crystal, case, theory, remark, longitudinal acoustic velocity along c (open circuit) [km s⁻¹]
w-Al0.75Sc0.25N with 6.25% Si and 2.08% compensating vacancies on the cation sublattice, "(0001) film at -1% biaxial strain, one quasi-random Al32Sc12Si3N48 cell", PBEsol, not checked against measurements, 9.08